Calculated properties

* LaAsS4 (P21/m), (001) surface: band alignment in G0W0 (on r2SCAN's bands) (remark: the crystal distorts in a learned potential) IP (G0W0) 7.51 eV, one-shot GW electron affinity at the most stable facet 4.74 eV
* IrF3 (R-3c), (01-12) surface, atoms: as cut: band alignment in G0W0 (on r2SCAN's bands) IP (G0W0) 9.24 eV, G0W0 electron affinity 5.73 eV